monoclinic HfO2, point defect In_Hf, net spin 1 μB at charge 0 and 0 μB at charge -1 by r²SCAN (remark: the same atoms are lower as another defect; depends on the cell's size; such values missed their lab check) -> accepting-mode phonon energy ħΩ for charge state 0, along the 0/-1 configuration coordinate 24 meV, relaxation energy in charge state -1, from the equilibrium geometry of charge state 0 0.32 eV, electron–phonon coupling strength (Huang–Rhys factor) in charge state -1, from the geometry of charge state 0 4.7, accepting-mode phonon energy ħΩ for charge state -1, along the 0/-1 configuration coordinate 30 meV, emission linewidth at 0 K for electron capture by the 0 charge state 0.37 eV
non-crystalline ZrO2, one H2O molecule, at one cell's lowest site, centred 1.54 Å from the nearest atom of the undisturbed glass, closest contact H to O 1.49 Å, at rest by r2SCAN+rVV10 (remark: a learned potential made the glass; bonds of the glass change; for the intact gas, which may also react with the glass) -> harmonic wavenumber ν̃ of the 7th highest guest mode in a rigid glass matrix 420 cm-1, harmonic wavenumber ν̃ of the 8th highest guest mode in a rigid glass matrix 290 cm-1, harmonic wavenumber ν̃ of the 9th highest guest mode in a rigid glass matrix 190 cm-1
O interstitial in an amorphous In-Ga mixed oxide (In:Ga = 1:5 by moles of metal), at a site where it rests at charge 0 as a peroxide ion, with O bonded to Ga at 1.88 Å, In at 2.13 Å, and O bonded to Ga at 1.86 Å by r²SCAN (remark: a learned potential made the glass; not checked against measurements, and a related check on crystals missed; a single hole may be bound too weakly; one site in one model) -> (0/-) charge transition level below the CBM 0.92 eV, (0/-) charge transition level above the VBM 1.12 eV
4H-SiC, point defect Ru_Si, on the 2b site with 4 C neighbours at a mean 1.89 Å by DD-RSH-CAM -> lowest stable charge state q -1 e
amorphous In2O3, In atom (bonded to 6 O; 3.60 Å from the defect) at interstitial H (charge +1; as a hydroxyl; nearest metals In at 2.6 Å, In at 2.6 Å, In at 2.8 Å, In at 2.8 Å and In at 3.5 Å) by LAK on r2SCAN geometries (remark: such values missed their lab check, which had only other elements; a learned potential made the glass; the sign means little, as η is near 1) -> ¹¹⁵In nuclear quadrupole coupling constant (C_Q) -155 MHz
amorphous Ga-Zn-O with Ga:Zn = 1:1, Ga atom (neighbours O at 1.89, 1.95, 1.95, 1.95 and 2.01 Å; nearest metal Ga at 3.10 Å; 2.7 Å from the defect) at interstitial H (charge 0; as H on metal; nearest metals Zn at 1.8 Å, Ga at 2.6 Å, Ga at 2.7 Å, Ga at 2.8 Å and Ga at 2.9 Å) by LAK on r2SCAN geometries (remark: a learned potential made the glass; this form is never the stable one in HSE06) -> atomic s spin population ρs in the PAW sphere -0.001 electrons, p-orbital spin population in the atom's PAW sphere -0.001 electrons, local d spin magnetization in the PAW sphere 0.000 electrons
In-Ga-Zn oxide (amorphous, 1:2:1 metal atomic ratio), O atom (bonded to 2 In and 2 Zn; 3.56 Å from the defect) at an O vacancy holding one H (charge +1; as H on metal; the missing O was bonded to 1 In, 1 Ga and 1 Zn; nearest metals Ga at 1.7 Å, Zn at 1.9 Å, In at 2.9 Å, Zn at 3.5 Å and Ga at 3.5 Å) by HSE06 on r2SCAN geometries (remark: such values missed their lab check; a learned potential made the glass; includes a lasting rearrangement of the glass) -> oxygen-17 quadrupolar coupling C_Q 1.45 MHz
NiSi(010) (clean surface, Pnma indexing, b = shortest axis), surface Ni atom (bonded to 4 Si, and to Cl of the adsorbate; 0.2 Å above the adsorbate-free surface's top heavy atom) beside reacted SiMeCl3 (split into CH3Cl2Si (on Ni and Si) and Cl (on Si)), coverage 0.89 per nm² by r2SCAN+rVV10 (remark: the thin slab distorts; the surface is metastable, as it has a lower form; other products may be lower) -> d_min(Ni–Si) 2.22 Å, distance from Ni to its farthest bonded Si neighbor 2.34 Å, Ni–Cl bond length to the adsorbate 2.43 Å
Cl loss from SiCl2N(C(CH3)(NCH(CH3)2))(CH(CH3)2)* to give SiClN(C(CH3)(NCH(CH3)2))(CH(CH3)2)* and Cl* on Ni-terminated δ-Ni2Si(100) (cell with b < a < c) by rev-vdW-DF2 (remark: the barrier may be too low, as DFT didn't follow the whole path) -> TS Si···Cl distance (bond cleavage) 3.03 Å, magnitude of the TS imaginary frequency with the slab atoms held fixed 62 cm-1, Bader charge on the adsorbate in the transition state (net) -0.19 e, E_ZPE(TS) − E_ZPE(IS) -0.03 eV
Si0.5Ge0.5(100)-(2×1):H (1 H per dimer atom), reaction Ge-H* + BuSH → Ge-SBu* + H2 (BuSH = butanethiol), 1.22 nm² cell, gas at 10 Pa by transition-state theory on rev-vdW-DF2//r2SCAN+rVV10 (remark: this method missed its lab check on sticking probabilities; one random arrangement of the alloy; with estimated vibrations) -> log10 of the forward rate constant from the adsorbed state (s⁻¹) at 250 °C -2.2
LaCu2 (P6/mmm) by r2SCAN + Boltzmann transport (remark: this method missed its lab check) -> ρph along the a axis at 673 K 39.1 μΩ·cm, ρph along the c axis at 673 K 65.0 μΩ·cm, ρph,avg at 673 K (average over directions) 45.0 μΩ·cm
the aqueous cleavage of the Si-C bond of Si(OH)3-CH2SiH3 (a cluster model of SiC or SiCO) by water, 3 further explicit waters, in pure water, associative path by r2SCAN-D4/SMD//B3LYP-D4 (remark: this method missed its lab check; the change with temperature is unreliable) -> lg(k/s⁻¹) per bond from Eyring theory in pure H2O at 80 °C -13.3, lg(k/s⁻¹) per bond from Eyring theory in pure H2O at 160 °C -10.1
low-density amorphous InGaZnO4 (5.24 g/cm³), Ga atom (neighbours O at 1.84, 1.85, 1.89 and 2.03 Å; nearest metal In at 3.02 Å; 1.76 Å from the defect) at an O vacancy (charge +1; the missing O was bonded to 2 Ga and 1 Zn; nearest metals Ga at 1.8 Å, Ga at 1.8 Å, Zn at 2.2 Å, Ga at 3.2 Å and In at 3.4 Å) by r²SCAN (remark: not checked against measurements; a learned potential made the glass; this method's Ga and In couplings were 30 to 70% too small in two measured radicals; the isotropic part lacks core polarization; this form is never the stable one in HSE06) -> ⁶⁹Ga isotropic HFC constant 534 MHz, smallest-magnitude principal component of the ⁶⁹Ga HFC tensor 505 MHz, intermediate-magnitude ⁶⁹Ga A-tensor principal component 508 MHz, largest-magnitude principal value of the ⁶⁹Ga hyperfine tensor 589 MHz
gas-phase ligand exchange Ir(acac)(CO)2 + AlH3 → IrH(CO)2 + AlH2(acac), acac: acetylacetonate by r2SCAN-D4//ωB97X-D3(BJ) (remark: not checked against measurements; part of the path wasn't followed, so the barrier may be higher) -> ΔHTS (298 K, singlet, step 1 of 2, vs. separated reactants) -61.9 kJ/mol
a-Al2O3 slab with 7.2 surface OH per nm², reaction SiCl4 → SiCl3* + Cl*, 1.11 nm² cell, gas at 10 Pa by transition-state theory on r2SCAN+rVV10 (remark: this method missed its lab check on sticking probabilities; a higher saddle may lie on the way; includes a surface proton's move; one patch of a glass that a learned potential made; other bonds change too; the slab has a lower form; with estimated vibrations) -> log₁₀ of the Arrhenius prefactor for the surface reaction starting from the adsorbed state, in s⁻¹, at 250 °C 12.5, log10 of the forward rate constant from the adsorbed state (s⁻¹) at 250 °C 10.9
loss of one H atom from adsorbed CH3CCH to the Ru(10-15) surface, leaving CH3CC* and H* by rev-vdW-DF2 -> TS C···H distance (bond cleavage) 1.55 Å, magnitude of the TS imaginary frequency with the slab atoms held fixed 766 cm-1, Bader charge on the adsorbate in the transition state (net) -0.69 e, E_ZPE(TS) − E_ZPE(IS) -0.09 eV